First-principles data

compound; symmetry; system; functional; remark; result
amorphous InGaZnO4 of low density (5.24 g/cm³); -; "Ga atom (bonded to 4 O; 3.54 Å from the defect) at an O vacancy holding one H (charge -1; as H on metal; the missing O was bonded to 2 In and 1 Zn; nearest metals In at 1.5 Å, In at 1.8 Å, Zn at 2.1 Å, Ga at 3.3 Å and Zn at 3.5 Å)"; HSE06 on r2SCAN geometries; "such values missed their lab check; a learned potential made the glass; it may ionize in a larger cell; metals trap two of the electrons, and in HSE06 such forms are almost never as stable as charge +1"; C_Q (e²qQ/h) of ⁷¹Ga -22.3 MHz
baddeleyite (O2Zr); -; vanadium replacing Zr, N↑ − N↓ equivalent to 1 μB at q = 0 and 2 μB at q = -1; HISS; such values missed their lab check; "vertical emission energy for radiative electron capture at charge state 0 1.90 eV; vertical optical ionization energy, electron to the conduction band, initial charge state -1 4.73 eV"
Si; Fd-3m; substitutional Fe on the Si site at the 90° Shockley partial dislocation, Burgers vector 1/6⟨112⟩, line along ⟨110⟩, glide plane (111), core structure: glide set, with the single-period reconstruction, one defect per 15.4 Å of line; r2SCAN meta-GGA; this method missed its lab check; "dislocation binding energy for a Fermi level 0.08 eV above the valence band maximum, positive if attractive 1.41 eV; dislocation binding energy for a Fermi level 0.59 eV above the valence band maximum, positive if attractive 1.28 eV"
OH-terminated α-cristobalite SiO2(101) bearing 4.9 single Si–OH groups per square nanometer; -; "Sb atom (in C6H18ClSb2Si2; bonded to 2 Si and Sb) of the adsorbed product of the step O-SbCl2* + Sb(SiMe3)3 → O-SbCl(Sb(SiMe3)2)* + SiMe3Cl (earlier: SbCl3 binds at O-H and loses Cl as HCl), θ = 0.61 nm⁻²"; r2SCAN on r2SCAN+rVV10 geometries; "the product may have lower forms; less sure, as electrons probably drifted into a level that the hole pulls down"; "net Bader charge of the core-ionized antimony atom, core-hole charge included -0.65 e; Bader electrons gained by the adsorbate upon core-hole creation (overestimates the charge transfer) 0.14"
SiH2CH3 on CO-precovered (5.7 nm⁻²) Ni-terminated δ-Ni2Si(100), b<a<c; -; 1.05 nm² surface supercell; optB88-vdW//rev-vdW-DF2; "the same calculation in rev-vdW-DF2 missed its lab check on clean surfaces; the layer rearranges into a higher form than its reference, and a lower one may exist"; "formation energy (gas-phase references: CH4, SiH4, H2) -0.90 eV; change in adsorption energy relative to the clean surface (positive = weaker binding) 0.63 eV"
CH3CH2OH* → CH2CH2OH* + H* on Ir(111) precovered with 2.9 PF3/nm²; -; 1.03 nm² surface supercell; harmonic transition-state theory on optB88-vdW//rev-vdW-DF2; the same calculation in rev-vdW-DF2 missed its lab check on clean surfaces' barriers; "decadic logarithm of the forward rate coefficient in s⁻¹ at 200 °C 5.1; decadic logarithm of the forward rate coefficient in s⁻¹ at 300 °C 6.3; decadic logarithm of the forward rate coefficient in s⁻¹ at 400 °C 7.1; log10 of the backward rate constant in site⁻¹ s⁻¹ at 300 °C and unit coverages 5.9"
hydroxylated monoclinic HfO2(-111), with 2.3 terminal OH and 2.3 bridging OH per nm²; -; "surface Hf atom (bonded to 6 O, and to F of the adsorbate; 1.9 Å below the adsorbate-free surface's top heavy atom) beside intact adsorbed CH2F2, coverage 0.76 per nm²"; HSE06 ΔSCF on r2SCAN+rVV10 geometries; "its lab check passed, but had no case like this; its calibration, in a metal, may not carry over; less sure for a transition metal in a compound"; Hf 4f7/2 core-level binding energy (CLBE, from the surface's pre-adsorption vacuum level, aligned to one measured peak) 21.56 eV
the reaction iPr-amd* → CH3CH(CH3)NCCH3* + CH3CH(CH3)N* on Al/Cu-terminated θ-CuAl2(101); -; iPr-amd: N,N'-diisopropylacetamidinate; rev-vdW-DF2; not checked against measurements; ΔE of reaction with adsorbates at infinite separation -0.44 eV
ordered AlSb0.5As0.5; P-4m2; S replacing As (S_{As}), ordered alloy, under the most favorable growth conditions for the defect, Δμ_S = -2.1 eV and Δμ_As = -1.22 eV relative to the elemental phases; r2SCAN+rVV10 with HSE06 band edges + a hydrogenic model with r2SCAN's band mass; not checked against measurements; E_f(q = 0, EF = E_VBM) 1.17 eV
the gas-phase protolysis SnHCl + H2 → SnH2 + HCl; -; -; transition-state theory with Eckart tunneling on PW6B95-D3(BJ)//ωB97X-D3(BJ); the same calculation in ωB97M-V missed its lab check on rates; "log10 of the high-pressure-limit rate constant (cm³ molecule⁻¹ s⁻¹) at 100 °C -27.4; log10 of the high-pressure-limit rate constant (cm³ molecule⁻¹ s⁻¹) at 200 °C -24.0; log10 of the high-pressure-limit rate constant (cm³ molecule⁻¹ s⁻¹) at 300 °C -21.8; log10 of the high-pressure-limit rate constant (cm³ molecule⁻¹ s⁻¹) at 400 °C -20.2"
reaction Si2Cl6* → 2 SiCl3* on Si-terminated IrSi(011) (axes b < a < c) precovered with 2.5 CH2CHCH2 per nm²; -; 1.57 nm² surface supercell; harmonic transition-state theory on rev-vdW-DF2; "this method missed its lab check on clean surfaces' barriers; the barrier may be too high, as the path starts above the reactants' lowest state; the barrier may be too low, as DFT didn't follow the whole path; may be too fast, as any rise to the separated fragments isn't counted"; "decadic logarithm of the forward rate coefficient in s⁻¹ at 200 °C -9.8; decadic logarithm of the forward rate coefficient in s⁻¹ at 300 °C -5.5; decadic logarithm of the forward rate coefficient in s⁻¹ at 400 °C -2.5; log10(sr) at 300 °C, with sr the reactive sticking coefficient without blocking by the layer -18.4"
CH2CCHC(ads) on RuAl(110) with Al/Ru termination; -; -; r2SCAN+rVV10//rev-vdW-DF2; "the same calculation in rev-vdW-DF2 missed its lab check; the slab's lower magnetic state isn't used"; E_f (vs. CH4(g), H2(g)) 4.66 eV
the reaction SiCl2CH3* → CH3* + SiCl2* on Ni/Si-terminated NiSi(010) (axes b < a < c); -; -; RPBE//rev-vdW-DF2; not checked against measurements; ΔE of reaction with adsorbates at infinite separation -0.46 eV
a-InGaO (In:Ga = 1:2); -; "O atom (bonded to 1 In and 2 Ga; 2.58 Å from the defect) at interstitial H (charge -1; as H on metal; nearest metals In at 1.8 Å, In at 1.9 Å, Ga at 2.6 Å, Ga at 3.0 Å and Ga at 3.1 Å)"; LAK on r2SCAN geometries; "such values missed their lab check; a learned potential made the glass; usually not the lowest form at this charge; includes a lasting rearrangement of the glass"; ¹⁷O quadrupole coupling C_Q (eQV_zz/h) 4.69 MHz
ordered Hf0.5Zr0.5O2; Pc; H interstitial adjacent to W replacing Hf (H_{i}–W_{Hf}), polar orthorhombic phase, Hf and Zr in alternate (001) planes, charge +1, C1 symmetry, local vibrational mode: the 3rd highest of 3, a bend or wag of H across its bond to O; HSE06 at r2SCAN's lattice; may lie within the host's longitudinal optical band; harmonic vibrational frequency 834 cm⁻¹
H loss from SiH2Cl2* to give SiHCl2* and H* on the Si-terminated (111) facet of NiSi2 already carrying 8.7 Cl adatoms per nm²; -; 1.15 nm² surface supercell; rev-vdW-DF2; "this method missed its lab check on clean surfaces' barriers; the surface itself rearranges; it binds differently on the clean surface"; transition-state destabilization relative to the clean surface, both energies referenced to the gas (positive = less stable) 1.53 eV